Simulation summary

We ran r²SCAN molecular dynamics on one impact of a neutral 50 eV Ar atom on initially bare Si(100), with buckled dimers (p(2×2)), after adding 13.5 F per nm² (incident along the normal, aimed at a point 0.1 Å from the highest Si atom, on a line that passes 1.30 Å from F 0.8 Å above the top and 1.50 Å from F 0.6 Å above the top, slab at 0 K) (remark: the slab is thin for this impact; one trajectory, not a mean) and found that its greatest depth of the Ar (below the host's highest atom, negative above it) is -1.04 Å.